r2SCAN on r2SCAN+rVV10 geometries gives a surface Mo atom (bonded to 10 Mo, and to Cl of the adsorbate; level with the adsorbate-free surface's top heavy atom; one of 6 alike) beside intact adsorbed WCl5 on adsorbate-free Mo(110) (coverage 0.89 per nm²) (remark: at best metastable, as a reacted form is lower) a ground-state QTAIM charge of Mo of 0.10 e, a q_Bader(Mo) with the core hole (hole charge included) of -0.33 e and a difference between the highest and lowest initial-state Mo 3d5/2 shifts of like atoms of 0.22 eV.